Simulation summary

Formula, System, Method, Remark, Isotropic ²⁹Si hyperfine parameter A_iso [MHz], Axial component b of the ²⁹Si hyperfine tensor (A∥ = a + 2b) [MHz]
Si, "rhenium interstitial, charge -1, spin 1, about Td symmetry, nucleus: Si with 4 Si at 2.35 to 2.36 Å, 8.17 Å from the atom with the most spin, mean of 12 alike", r2SCAN on HSE06 geometries, sensitive to the k-mesh; the isotropic part lacks core polarization, -3.63, -0.25